Calculated properties

Formula; System; Functional; Remark; Initial-state contribution to the Ga 1s binding energy shift from the average over Ga atoms in the defect-free film [eV]; Ga 1s binding energy shift without final-state effects, relative to the same atom in the absence of the defect [eV]
amorphous In-Ga-Zn oxide (In:Ga:Zn = 2:3:1); "Ga atom (bonded to 4 O; 3.90 Å from the defect) at an O vacancy holding two H (charge 0; as two H on metals; the missing O was bonded to 2 In and 2 Ga; nearest metals Ga at 2.2 Å, In at 2.3 Å, In at 2.4 Å, Ga at 2.5 Å and In at 3.4 Å)"; r²SCAN; "not checked against measurements; a learned potential made the glass; with the core hole its sign may differ"; 0.34; 0.03
amorphous form of InGaZnO4; "Ga atom (bonded to 4 O; 3.78 Å from the defect) at an O vacancy holding one H (charge -1; as H on metal; the missing O was bonded to 1 In, 1 Ga and 1 Zn; nearest metals Ga at 1.7 Å, Zn at 1.7 Å, In at 2.4 Å, Ga at 2.6 Å and In at 2.9 Å)"; r²SCAN; "not checked against measurements; a learned potential made the glass; it may ionize in a larger cell; metals trap two of the electrons, and in HSE06 such forms are almost never as stable as charge +1; without the cell's charged background, about 0.2 eV higher per unit of positive charge; with the core hole its sign may differ"; -0.09; -0.15
amorphous In-Ga mixed oxide with a molar In-to-Ga ratio of 1:2; "Ga atom (neighbours O at 1.87, 1.92, 1.98 and 2.13 Å; H at 1.63 Å; nearest metal Ga at 3.11 Å; 1.63 Å from the defect) at interstitial H (charge -1; as H on metal; nearest metals Ga at 1.6 Å, Ga at 2.0 Å, Ga at 2.9 Å, Ga at 3.0 Å and In at 3.1 Å)"; r²SCAN; "not checked against measurements; a learned potential made the glass; usually not the lowest form at this charge; without the cell's charged background, about 0.2 eV higher per unit of positive charge; with the core hole its sign may differ"; -0.27; -0.46
amorphous In-Ga mixed oxide with a molar In-to-Ga ratio of 1:5; "Ga atom (bonded to 6 O; 3.74 Å from the defect) at interstitial H (charge -1; as H on metal; nearest metals Ga at 1.7 Å, In at 1.8 Å, Ga at 2.3 Å, In at 2.8 Å and Ga at 3.6 Å)"; r²SCAN; "not checked against measurements; a learned potential made the glass; usually not the lowest form at this charge; without the cell's charged background, about 0.2 eV higher per unit of positive charge; with the core hole its sign may differ"; -0.64; 0.03
amorphous In-Ga oxide (In:Ga = 2:1); "Ga atom (bonded to 4 O; to 5 O without the defect; 3.93 Å from the defect) at an O vacancy holding two H (charge +2; as one H on metal and a hydroxyl; the missing O was bonded to 2 In and 2 Ga; nearest metals Ga at 1.8 Å, Ga at 1.9 Å, In at 2.7 Å, In at 3.2 Å and Ga at 3.5 Å)"; r²SCAN; "not checked against measurements; a learned potential made the glass; includes a lasting rearrangement of the glass; without the cell's charged background, about 0.2 eV higher per unit of positive charge; with the core hole its sign may differ"; -0.25; -0.07
a-InGaZnO (In:Ga:Zn = 1:2:1); "Ga atom (bonded to 4 O; 3.18 Å from the defect) at an O vacancy with two H 2.2 and 4.7 Å away (charge +2; as one H on metal and a hydroxyl; the missing O was bonded to 2 In, 1 Ga and 1 Zn; the metals nearest to the vacant site are Zn at 2.0 Å, Ga at 2.1 Å, In at 2.5 Å, In at 2.9 Å and Ga at 3.2 Å)"; r²SCAN; "not checked against measurements; a learned potential made the glass; without the cell's charged background, about 0.2 eV higher per unit of positive charge; with the core hole its sign may differ"; 0.31; 0.06
amorphous form of Ga2O3; "Ga atom (bonded to 4 O; 3.01 Å from the defect) at interstitial H (charge +1; as a hydroxyl; nearest metals Ga at 2.3 Å, Ga at 2.4 Å, Ga at 2.7 Å, Ga at 2.7 Å and Ga at 3.0 Å)"; r²SCAN; "not checked against measurements; a learned potential made the glass; without the cell's charged background, about 0.2 eV higher per unit of positive charge; with the core hole its sign may differ"; 0.17; 0.10
amorphous Ga-Zn mixed oxide with a molar Ga-to-Zn ratio of 5:1; "Ga atom (neighbours O at 1.82, 1.82 and 1.89 Å; H at 1.58 Å; nearest metal Ga at 3.12 Å; 1.58 Å from the defect) at an O vacancy holding two H (charge +2; as one H on metal and a hydroxyl; the missing O was bonded to 3 Ga; nearest metals Ga at 1.8 Å, Ga at 2.0 Å, Ga at 2.2 Å, Ga at 3.1 Å and Zn at 3.6 Å)"; r²SCAN; "not checked against measurements; a learned potential made the glass; without the cell's charged background, about 0.2 eV higher per unit of positive charge; with the core hole its sign may differ"; 0.36; 0.80
a-InGaZnO (In:Ga:Zn = 1:4:1); "Ga atom (bonded to 4 O; 3.45 Å from the defect) at interstitial H (charge -1; as a hydroxyl; nearest metals Ga at 2.4 Å, Ga at 2.5 Å, In at 2.5 Å, Ga at 3.3 Å and Ga at 3.5 Å)"; r²SCAN; "not checked against measurements; a learned potential made the glass; the structure isn't a minimum in HSE06; metals trap two of the electrons, and in HSE06 such forms are almost never as stable as charge +1; includes a lasting rearrangement of the glass; without the cell's charged background, about 0.2 eV higher per unit of positive charge; with the core hole its sign may differ"; -0.05; -0.06
amorphous Ga-Zn oxide (Ga:Zn = 1:1); "Ga atom (bonded to 4 O; 3.89 Å from the defect) at interstitial H (charge -1; as H on metal; nearest metals Zn at 1.6 Å, Zn at 1.7 Å, Ga at 3.2 Å, Ga at 3.2 Å and Ga at 3.5 Å)"; r²SCAN; "not checked against measurements; a learned potential made the glass; usually not the lowest form at this charge; includes a lasting rearrangement of the glass; without the cell's charged background, about 0.2 eV higher per unit of positive charge; with the core hole its sign may differ"; -0.10; 0.00
amorphous In-Ga oxide (In:Ga = 1:1); "Ga atom (bonded to 4 O; 3.32 Å from the defect) at an O vacancy holding two H (charge 0; as two H on metals; the missing O was bonded to 3 In and 1 Ga; nearest metals In at 1.9 Å, In at 2.1 Å, Ga at 2.4 Å, In at 2.5 Å and In at 3.9 Å)"; r²SCAN; "not checked against measurements; a learned potential made the glass; with the core hole its sign may differ"; 0.20; 0.06
amorphous Ga-Zn mixed oxide with a molar Ga-to-Zn ratio of 2:1; "Ga atom (with a share of the trapped electrons; neighbours O at 1.83, 1.83 and 2.00 Å; nearest metal Ga at 2.42 Å; 1.48 Å from the defect) at an O vacancy with one H 3.6 Å away (charge -1; as H on metal; the missing O was bonded to 2 Ga and 1 Zn; the metals nearest to the vacant site are Ga at 1.5 Å, Ga at 1.6 Å, Zn at 2.1 Å, Ga at 3.2 Å and Ga at 3.2 Å)"; r²SCAN; "not checked against measurements; a learned potential made the glass; metals trap two of the electrons; includes a lasting rearrangement of the glass; without the cell's charged background, about 0.2 eV higher per unit of positive charge; with the core hole its sign may differ"; -0.43; 0.08